HSE06 with spin-orbit coupling gives TaP [I41md, no. 109] an energy distance of the closest Weyl or Dirac node from E_F (HSE06) of 0.04 eV, a k-space distance between the Weyl points nearest E_F (HSE06) of 0.041 Å⁻¹, a minimum bandgap over a sphere centred on the nearest Weyl or Dirac node, calculated with HSE06 of 0.023 eV and a common logarithm of the number of conduction electrons per cubic centimetre at room temperature at the HSE06 level of 19.6.
HSE06 with spin-orbit coupling gives SrAuP [P63/mmc] an energy distance of the closest Weyl or Dirac node from E_F (HSE06) of 0.09 eV, a k-space distance between the Weyl points nearest E_F (HSE06) of 0.00 Å⁻¹, a minimum bandgap over a sphere centred on the nearest Weyl or Dirac node, calculated with HSE06 of 0.036 eV and a common logarithm of the number of conduction electrons per cubic centimetre at room temperature at the HSE06 level of 18.6.